intermetallic Hf2Ta3 in C2/m, No. 12 by r2SCAN+rVV10+SOC -> density of electronic states g(E) within roughly 0.2 eV on either side of the Fermi level 1.126 states/eV per atom
intermetallic VNi2Zn in P4/mmm, No. 123, (110) surface, thickness t = 7.2 Å by LDA -> density of electronic states g(E) within roughly 0.2 eV on either side of the Fermi level 1.001 states/eV per atom
intermetallic MgNi4Ga3 in R-3m, No. 166, (10-10) surface, thickness t = 3.6 Å by PBEsol -> density of electronic states g(E) within roughly 0.2 eV on either side of the Fermi level 0.561 states/eV per atom
Hf3PTe3 in P21/m, No. 11, (010) surface, thickness t = 7.6 Å by MVS (remark: doubtful) -> density of electronic states g(E) within roughly 0.2 eV on either side of the Fermi level 0.400 states/eV per atom
intermetallic MgZr2Rh in P4mm, No. 99, (110) surface, thickness t = 4.6 Å by WC (remark: doubtful) -> density of electronic states g(E) within roughly 0.2 eV on either side of the Fermi level 0.897 states/eV per atom
intermetallic TiTa6W5 in Immm, No. 71, (001) surface, thickness t = 13.6 Å by HSE06 -> density of electronic states g(E) within roughly 0.2 eV on either side of the Fermi level 0.713 states/eV per atom
CoPtPdNi in I-4m2, (100) surface, 3.8 Å film by vdW-DF-cx -> density of electronic states g(E) within roughly 0.2 eV on either side of the Fermi level 1.579 states/eV per atom, spin polarization ratio near the Fermi energy -74.31 %, largest local magnetic moment (spin contribution) 1.958 Bohr magnetons
Pd4AgSn, (100) film, about 8 Å thick (on the ordered crystal's own axes), with Cu for the outermost Pd by PBEsol (remark: doubtful) -> density of electronic states g(E) within roughly 0.2 eV on either side of the Fermi level 0.412 states/eV per atom
NiNbGe2 (nickel niobium germanide) in P4/nmm, No. 129 by HSE12s -> density of electronic states g(E) within roughly 0.2 eV on either side of the Fermi level 0.203 states/eV per atom, spin polarization ratio near the Fermi energy -16.57 %, largest local magnetic moment (spin contribution) 0.755 Bohr magnetons
intermetallic Ti4CrPd3 in P4/mmm, No. 123, (110) surface, thickness t = 6.2 Å by r2SCAN -> density of electronic states g(E) within roughly 0.2 eV on either side of the Fermi level 0.809 states/eV per atom, spin polarization ratio near the Fermi energy 6.94 %, largest local magnetic moment (spin contribution) 3.116 Bohr magnetons
intermetallic HfPd2Sn, (110) surface slab, ≈9 Å thick, Hf → Ti substitution at the outermost Hf sites by HSE06 -> density of electronic states g(E) within roughly 0.2 eV on either side of the Fermi level 0.471 states/eV per atom
V5Ru6Si (vanadium ruthenium silicide) in Cmmm, No. 65, (010) surface, thickness t = 6.3 Å by N12 -> density of electronic states g(E) within roughly 0.2 eV on either side of the Fermi level 1.058 states/eV per atom